At the r²SCAN+SOC level, Ba2AgPd3Zn4 in C222 (remark: doubtful: it includes the strain energy of another functional's geometry) shows an energy of mixing from BaAg2Zn2 and BaPd2Zn2 in the I4/mmm structure of 8.654 meV/atom.

According to PBEsol, Sc6GaN7 in I4/mmm has a theoretical gap between filled and empty levels of 0.000 eV.

According to r²SCAN, triclinic HfNiZn11 in P-1 has a lattice constant a of 4.960 Å, a lattice constant b of 6.547 Å and a lattice constant c of 6.578 Å.

According to HSE06, monoclinic Ir2Y5 in C2/c has a theoretical band gap of 0.00 eV.

At the rVV10 level, a neutral S vacancy defect (VS) (site 6 of 7) in monoclinic NbS7SeW3 in Cm (24 atoms per supercell, pure elements as reference) shows a formation energy of 2.98 eV.

At the r²SCAN+SOC level, Ca substituting for Sn (CaSn) in cubic SnTi3 in Pm-3m (sublattice concentration 1/8) shows a density of states within about 0.4 eV of the Fermi level of 1.287 states/eV per atom.

According to optPBE-vdW, the NiAs-type IrSb (11-20) surface (10.0 Å thin film) has a density of states within about 0.2 eV of the Fermi level of 0.508 states/eV per atom.

According to PBEsol, Mo substituting for Mn (MoMn) in Heusler AlFe2Mn in Fm-3m (sublattice concentration 1/8) (remark: not the ground state) has a density of states within about 0.4 eV of the Fermi level of 0.781 states/eV per atom, a spin polarisation near the Fermi level of 71.03 %, a net spin moment of the cell of 15.01 μB and a largest spin moment on one atom of 2.288 μB.

At the PBEsol level, Mg6Cd2Zn4Te3S9 in Pm shows a mean distance from S to its 4 nearest neighbours of 2.453 Å and a mean distance from Te to its 4 nearest neighbours of 2.666 Å.

According to PBEsol, a (111)-oriented surface of cubic thallium chloroplatinate (Tl2PtCl6) in Fm-3m (11.2 Å thin film) has a surface energy of 0.06 J/m2.

At the HSE06 level, Sb substituting for Se (SbSe) (3-fold site) in monoclinic Bi2O10Se3 in C2/c (sublattice concentration 1/6) shows a lattice constant a of 16.48 Å, a lattice constant b of 7.391 Å, a lattice constant c of 8.034 Å, a mean distance from the doped site to its 3 nearest neighbours of 1.950 Å and a change in volume per atom of -2.159 %.

At the PET-OMat-S (machine-learned potential) level, monoclinic Ag2Al2S3Se in C2 shows a transverse speed of sound in a polycrystal of 2.159 km/s and an elastic Debye temperature of 256.3 K.

At the r²SCAN+rVV10 level, the (010) surface of Cu2AsSe2S in Cmc21 (11.0 Å film) shows a work function of 5.62 eV.

At the HSE06 level, orthorhombic Cu2Ga9Sc3 in Immm shows a density of states within about 0.4 eV of the Fermi level of 0.282 states/eV per atom.

At the r²SCAN+rVV10 level, Fe substituting for Ge (FeGe) in cubic Cr3Ge in Pm-3n (sublattice concentration 1/8) shows a substitution energy of 1.12 eV.

According to HSEsol, orthorhombic AuBa2Se in Pmmn has a density of states within about 0.2 eV of the Fermi level of 0.422 states/eV per atom.

At the r²SCAN+D3(BJ)-ATM level, a neutral Ti-on-Zr antisite in a sheet of ZrTiI4 (36-atom cell, from the pure elements) (remark: doubtful: it includes the strain energy of another functional's geometry) shows a formation energy of 0.69 eV.

At the PBEsol level, Ba substituting for Sr (BaSr) in trigonal Bi2O6Sr in P-31m (sublattice concentration 1/6) shows a substitution energy of 0.11 eV.

According to vdW-DF3-opt2, Ba2Au3Ge in Pmm2 has a density of states within about 0.4 eV of the Fermi level of 0.553 states/eV per atom.

According to r²SCAN, trigonal CHfTeZr in P-3m1 has a lattice constant a of 3.540 Å and a lattice constant c of 13.19 Å.

According to HSE06, Lu substituting for Y (LuY) in orthorhombic CoIn8Y2 in Cmmm (sublattice concentration 1/6) has a substitution energy of 0.44 eV.

At the HSE06 level, the trigonal Al3Ru6TaTi2 (10-10) surface in P-3m1 (3.7 Å thin film) (remark: doubtful: it includes the strain energy of another functional's geometry) shows a surface energy of 3.01 J/m2.

At the HSE06 level, tetragonal manganese monoboride (MnB) in I41/amd shows a density of states within about 0.4 eV of the Fermi level of 0.251 states/eV per atom, a spin polarisation near the Fermi level of -14.40 % and a largest spin moment on one atom of 2.787 μB.

At the LAK level, RhSb3Se6S2 in C2/m shows a density of states within about 0.4 eV of the Fermi level of 0.362 states/eV per atom.